Simulation summary

Task: estimate the rev-vdW-DF2 result for the band of the antisymmetric Sn-H stretch of SnH3 bonded to Si (one mode per cell) at the reacting site after the step SnH4(g) → SnH3* + H* (at the two atoms of one dimer (bare Si and bare Si)) on clean 2×1-reconstructed Si(001) surface (2.4 nm² cell) (remark: not checked against measurements; the product may have lower forms).
Answer: infrared band strength per cell for out-of-plane polarisation 5.2 km/mol